First-principles data

When $\mathrm{P_{S}}$ (site 3 of 3) in hexagonal TaMo$_3$S$_6$Se$_2$ (P-6m2) (1-in-18 replacement) is calculated with PET-MAD-S 1.6 (machine-learned potential) (remark: doubtful: it includes the strain energy of another functional's geometry), the substitution energy is 1.38 eV. When substitutional vanadium in palladium (1-in-27 replacement) is calculated with OFR2 (remark: doubtful: it includes the strain energy of another functional's geometry), the substitution energy is -1.76 eV. We ran vdW-DF2 on $\mathrm{Te_{S}}$ in monoclinic HfSn$_3$S$_2$Se$_6$ (P2/m) (1-in-4 replacement) (remark: doubtful: it includes the strain energy of another functional's geometry) and found that its substitution energy is 0.74 eV. When $\mathrm{Pd_{Ni}}$ (site 5 of 5) in monoclinic Mn$_4$Fe$_3$Ni$_5$ (Cm) (1-in-15 replacement) is calculated with PET-OMat-S (machine-learned potential) (remark: not the ground state), the substitution energy is 0.12 eV. When $\mathrm{N_{S}}$ (6-fold site) in rhombohedral PbSnS$_2$ (R3m) (1-in-14 replacement) is calculated with HSE06 (remark: doubtful: it includes the strain energy of another functional's geometry), the substitution energy is 3.57 eV. When $\mathrm{Al_{Sn}}$ in tetragonal Pd$_9$Sn$_2$Bi (P4/mmm) (1-in-4 replacement) is calculated with r²SCAN, the substitution energy is -0.61 eV. We ran PET-OMat-S (machine-learned potential) on $\mathrm{Pb_{Bi}}$ in tetragonal YZrBi (I4/mmm) (1-in-10 replacement) and found that its substitution energy is 0.50 eV. We ran HSE06 on $\mathrm{Nb_{W}}$ in trigonal TaWMo$_3$N$_5$ (P3m1) (1-in-4 replacement) (remark: doubtful: it includes the strain energy of another functional's geometry) and found that its substitution energy is -2.54 eV. We ran r²SCAN on $\mathrm{Ni_{Si}}$ (6-fold site) in rhombohedral TiCoSi$_4$ (R-3m) (1-in-16 replacement) and found that its substitution energy is 0.81 eV. We ran WC on $\mathrm{Bi_{Sb}}$ (site 1 of 2) in monoclinic ordered AlAs$_{0.6}$Sb$_{0.4}$ (Cm) (1-in-6 replacement) (remark: doubtful: it includes the strain energy of another functional's geometry) and found that its substitution energy is 0.56 eV. We ran r²SCAN on N substituting for O (site 1 of 4) in YIrO4 (P21/c) (1 in 32) and found that its substitution energy is 3.96 eV. We ran r²SCAN on a Ge-on-Si substitution in BeAg2SiS4 (#82) (1-in-5 replacement) and found that its substitution energy is 1.04 eV. We ran PET-OMat-S (machine-learned potential) on $\mathrm{Ir_{Pt}}$ in tetragonal Pt$_2$PdAl (P4/mbm) (1-in-16 replacement) and found that its substitution energy is 0.74 eV. We ran PET-OMAD-S (machine-learned potential) on $\mathrm{Pd_{Pt}}$ (9-fold site) in monoclinic HfPt$_2$NiSi$_4$ (Pm) (1-in-8 replacement) and found that its substitution energy is 0.28 eV. When $\mathrm{Sc_{Hf}}$ in tetragonal dihafnium silicide (I4/mcm) (1-in-16 replacement) is calculated with r2SCAN+D3(BJ)+SOC (remark: doubtful: it includes the strain energy of another functional's geometry), the substitution energy is 0.42 eV. We ran BEEF-vdW on $\mathrm{Hf_{Nb}}$ (site 1 of 2) in monoclinic Nb$_6$C$_5$ (1-in-18 replacement) (remark: doubtful: it includes the strain energy of another functional's geometry) and found that its substitution energy is -0.77 eV. We ran r²SCAN on $\mathrm{Zn_{Pt}}$ in L12 Pt$_3$Sn (Pm-3m) (1-in-24 replacement) (remark: doubtful) and found that its substitution energy is -0.03 eV. When $\mathrm{Pb_{Al}}$ (site 2 of 3) in trigonal In$_3$Al$_3$P$_5$Sb (P3m1) (1-in-12 replacement) is calculated with HSE06 (remark: doubtful: it includes the strain energy of another functional's geometry), the substitution energy is 1.95 eV. We ran MACE-MPA-0+D3(BJ) (machine-learned potential) on As substituting for Ti in TiO2-II (Pbcn) (1 in 8) and found that its substitution energy is 5.95 eV. When $\mathrm{Ir_{Y}}$ in AlB2-type yttrium diboride (P6/mmm) (1-in-8 replacement) is calculated with PBEsol, the substitution energy is 1.34 eV. When $\mathrm{C_{B}}$ in monoclinic Y$_2$Ru$_2$BSi$_2$ (C2/m) (1-in-4 replacement) is calculated with PBEsol, the substitution energy is 0.16 eV. When $\mathrm{Ca_{Ba}}$ in C14 Laves phase BaMg$_2$ (1-in-12 replacement) is calculated with mBEEF (remark: doubtful: it includes the strain energy of another functional's geometry), the substitution energy is 0.08 eV. When Ca substituting for Ti in rock-salt TiC (Fm-3m) (1 in 16) is calculated with r²SCAN, the substitution energy is 5.75 eV. We ran r²SCAN on $\mathrm{Co_{Pt}}$ (site 3 of 5) in tetragonal Mg$_3$CrPt$_{12}$ (P4/mmm) (1-in-24 replacement) (remark: doubtful: the cell isn't fully relaxed) and found that its substitution energy is 0.70 eV. We ran r²SCAN on $\mathrm{Hg_{In}}$ in chalcopyrite silver indium diselenide (1-in-10 replacement) and found that its substitution energy is 1.82 eV. When $\mathrm{O_{N}}$ (site 4 of 6) in monoclinic TiVW$_4$N$_6$ (Pm) (1-in-12 replacement) is calculated with LDA (remark: doubtful: it includes the strain energy of another functional's geometry), the substitution energy is 0.16 eV. When $\mathrm{Cd_{Au}}$ in tetragonal CaAuGa$_6$ (P4/mmm) (1-in-4 replacement) is calculated with PBEsol, the substitution energy is 1.32 eV. When $\mathrm{O_{S}}$ (5-fold site) in monoclinic Na$_2$GeS$_3$ (P2$_1$/c) (1-in-12 replacement) is calculated with MACE-MPA-0+D3(BJ) (machine-learned potential), the substitution energy is -1.37 eV. We ran SevenNet-l3i5 (machine-learned potential) on $\mathrm{Sn_{Bi}}$ in tetragonal Sc$_4$BBi$_2$ (I4/mmm) (1-in-10 replacement) and found that its substitution energy is 0.05 eV. When Cl substituting for S (4-fold site) in BaCo2S3 (Cmcm) (1 in 12) is calculated with HSE06 (remark: doubtful: it includes the strain energy of another functional's geometry), the substitution energy is 0.66 eV. We ran PBEsol on $\mathrm{Sb_{Pb}}$ in cubic PbHg$_3$Te$_4$ (P-43m) (1-in-4 replacement) (remark: doubtful) and found that its substitution energy is 0.78 eV. We ran LAK on $\mathrm{Al_{Tl}}$ (site 1 of 2) in rhombohedral TlInBr$_3$ (R3) (1-in-6 replacement) (remark: doubtful: it includes the strain energy of another functional's geometry) and found that its substitution energy is 2.33 eV.